Formula	System	Functional	Remark	O K-edge absorption onset at a cross section of 0.25 Mb [eV]	Centre of gravity of the oxygen K-edge X-ray absorption spectrum over 528–548 eV [eV]	O K-edge XAS peak position (1st of 4 peaks) [eV]	O K-edge XAS peak position (peak 2 of 4) [eV]	Energy of the 3rd of 4 peaks in the O K-edge XAS spectrum [eV]	X-ray absorption peak energy E_p (O K edge, 4th of 4 peaks) [eV]
InGaZnO4 (amorphous, low density, 5.53 g/cm³)	O atom (neighbours Ga at 1.79 Å (which has 4 O), Ga at 1.85 Å (5 O), Zn at 1.98 Å (4 O)), defect-free, quenched sample 8, 1 eV broadening, energy scale calibrated to ZnO's measured peak	LAK with a full core hole on r²SCAN geometries	such values missed their lab check; a learned potential made the glass	532.67	538.78	534.6	535.9	537.2	544.1